Computed values

We ran HSE on PaBO₄ (I4₁/amd) and found that its calculated least direct gap is 4.38 eV.
We ran HSE on Sr₃UO₆ (tristrontium uranate) (R3) and found that its calculated least direct gap is 4.20 eV.